Within RPBE on rescaled rev-vdW-DF2 geometries, Hf in place of one Ta atom 2.2 Å below the Ta(110) surface (remark: the same calculation in rev-vdW-DF2 missed its lab check on pure metals) is found to have a substitution energy of Hf for Ta relative to bulk Hf and bulk Ta of 0.41 eV and an energy change on moving the impurity to this site from an equivalent site 4.6 Å below the surface of 0.00 eV. Within PBEsol on r2SCAN geometries, V on Ta's site in amorphous Ta4N5 (mean over sites) (remark: not checked against measurements; a learned potential made the glass) is found to have a substitutional formation energy referenced to bulk V and bulk Ta of 0.31 eV.